Formula  Case  Functional  Remark  Fermi contact term for ¹¹⁵In [MHz]  Principal value of A(¹¹⁵In) with the smallest magnitude [MHz]  ¹¹⁵In A-tensor principal value (middle by absolute value) [MHz]  ¹¹⁵In A-tensor principal value (largest by absolute value) [MHz]
amorphous InGaZnO4 of low density (5.24 g/cm³)  In atom (neighbours O at 2.06, 2.06, 2.09 and 2.11 Å; nearest metal Zn at 3.24 Å; 5.4 Å from the defect) at an O vacancy (charge +1; the missing O was bonded to 1 In, 1 Ga and 2 Zn; nearest metals In at 1.9 Å, Zn at 2.3 Å, Zn at 2.4 Å, Ga at 2.7 Å and Zn at 3.6 Å)  LAK on r2SCAN geometries  not checked against measurements; a learned potential made the glass; the isotropic part lacks core polarization; this form is never the stable one in HSE06  131  128  128  137